DFT results

- ScCoPdAl (F-43m), (110) surface, 6.5 Å film: r2SCAN mean density of states in a window of roughly ±0.2 eV centred on EF 0.541 states/eV per atom, DOS spin polarization near EF 2.87 %, largest on-site spin moment 1.417 μ_B